crystal & case & functional & remark & Mg 2p3/2 chemical shift referenced to the substrate's own Mg 2p3/2 line [eV] & Mg 2p3/2 initial-state shift vs. the substrate line [eV] & final-state term of ΔE$_B$(Mg 2p3/2) relative to the substrate peak [eV] \\
\hline
clean MgO(100) & surface Mg atom (bonded to 5 O, and to N of the adsorbate; 0.2 Å above the adsorbate-free surface's top heavy atom; one of 3 alike) beside intact adsorbed Ti(NMe2)4, adsorption density 0.71 nm⁻² & r2SCAN ΔSCF on r2SCAN+rVV10 geometries & its lab check passed, but had no case like this & 0.37 & 0.34 & 0.03 \\